Computed values

At the PBE+D3 level, the (11-20) surface of LiCaAlF6 (P312) (5.0 Å film) (remark: doubtful: it includes the strain energy of another functional's geometry) shows an E$_{surf}$ of 0.87 J m-2.
According to DFT (PBE), the (001) surface of TaAsP (P2/m) (12.0 Å film) has an E$_{surf}$ of 2.15 J m-2.